Simulation summary

ZrWO5 (#107) was studied in GGA-PBEsol (remark: doubtful), where its reciprocal of the direction-averaged inverse hole effective mass equals 1.537 mₑ. Within GGA-PBEsol, Pb3ZrTi2O9 (Pm) (remark: doubtful) is found to have a reciprocal of the direction-averaged inverse hole effective mass of 0.516 mₑ.